Simulation summary

Compound  Theory  Remark  Fragmentation energy at 0 K [eV]
gas-phase dissociation HfCp(OH)⁻ → Hf(OH)⁻ + Cp  ωB97M-V//ωB97X-D3(BJ)  not checked against measurements; an electronic state is unsure  4.66